Simulation summary

Task: estimate the binary-encounter-Bethe (BEB) theory on Hartree-Fock orbitals with an ωB97M-V threshold result for gaseous PbH2 (name: lead dihydride) (remark: not checked against measurements; too low, as an outer core shell is left out).
Answer: Maxwellian-averaged ionization rate coefficient at an electron temperature of 2 eV 4.9e-16 m³/s, Maxwellian-averaged ionization rate coefficient at an electron temperature of 3 eV 3.1e-15 m³/s, Maxwellian-averaged ionization rate coefficient at an electron temperature of 5 eV 1.5e-14 m³/s and Maxwellian-averaged ionization rate coefficient at an electron temperature of 10 eV 5.9e-14 m³/s

Task: estimate the binary-encounter-Bethe (BEB) theory on Hartree-Fock orbitals with an ωB97M-V threshold result for gaseous GaMe2Br (name: bromodimethylgallium) (remark: not checked against measurements).
Answer: Maxwellian-averaged ionization rate coefficient at an electron temperature of 2 eV 3.4e-16 m³/s, Maxwellian-averaged ionization rate coefficient at an electron temperature of 3 eV 2.9e-15 m³/s, Maxwellian-averaged ionization rate coefficient at an electron temperature of 5 eV 1.9e-14 m³/s and Maxwellian-averaged ionization rate coefficient at an electron temperature of 10 eV 9.4e-14 m³/s